First-principles data

compound, case, functional, remark, result
gaseous TiMeF⁺, "doublet, cation of: fluoro(methyl)titanium", ωB97X-D3(BJ), -, zero-point energy EZP 0.976 eV; lowest harmonic vibrational wavenumber 97 cm^-1; highest ν_harm 3140 cm^-1
bare tungsten(110), "reaction H2 → H* + H*, 1.13 nm² supercell", RPBE//r2SCAN+rVV10, r2SCAN+rVV10 missed its lab check on barriers; the adsorbed molecule has a nearly broken bond, transition-state energy relative to the adsorbed state 0.04 eV